DFT results

the study of a defect (r2SCAN, against HSE06's band edges) run on AlZn2CuS4 (I-42m), P_{S} center finished: defect formation energy at mid-gap under the most favorable growth conditions = 0.80 eV
the study of a defect (r2SCAN, against HSE06's band edges) run on Al2BeO4 (Imma), N_{O} center finished: defect formation energy at mid-gap under the most favorable growth conditions = 1.92 eV
the study of a defect (r2SCAN+rVV10, against HSE06's band edges) run on W2AgSe2S2I (Pc), H_{i} center finished: defect formation energy at mid-gap under the most favorable growth conditions = 1.30 eV
the study of a defect (r2SCAN+rVV10, against HSE06's band edges) run on AlMg2CuTe4 (Pc), Ni_{Cu} center finished: defect formation energy at mid-gap under the most favorable growth conditions = 0.84 eV
the study of a defect (r2SCAN, against HSE06's band edges) run on Y2Ca2O5 (Cmcm), H_{i} center finished: defect formation energy at mid-gap under the most favorable growth conditions = 0.25 eV
the study of a defect (r2SCAN, against HSE06's band edges) run on BaLi2GeS4 (I-42m), P_{S} center finished: defect formation energy at mid-gap under the most favorable growth conditions = 1.78 eV, acceptor PL peak energy = 1.18 eV
the study of a defect (r2SCAN+rVV10, against HSE06's band edges) run on Hg4MgTe5 (I-4m2), H_{i} center finished: defect formation energy at mid-gap under the most favorable growth conditions = 1.26 eV
the study of a defect (r2SCAN+rVV10, against HSE06's band edges) run on PdCs4Te2Br2 (Cmmm), H_{i} center finished: defect formation energy at mid-gap under the most favorable growth conditions = 1.67 eV
the study of a defect (r2SCAN, against HSE06's band edges, with one trapped carrier's self-interaction removed) run on Al2Zn2Se5 (P21), As_{Se} center finished: defect formation energy at mid-gap under the most favorable growth conditions = 0.21 eV
the study of a defect (r2SCAN, against HSE06's band edges) run on RbGa3O5 (Pmma), interstitial H finished: defect formation energy at mid-gap under the most favorable growth conditions = -0.22 eV
the study of a defect (r2SCAN, against HSE06's band edges, with one trapped carrier's self-interaction removed) run on InI (Cmcm), H_{i} center finished: defect formation energy at mid-gap under the most favorable growth conditions = 1.64 eV
the study of a defect (r2SCAN, against HSE06's band edges) run on stishovite (SiO2), Cu_{i} center finished: defect formation energy at mid-gap under the most favorable growth conditions = 8.19 eV, interstitial incorporation energy of copper from its elemental phase, with the Fermi level at the centre of the band gap = 8.19 eV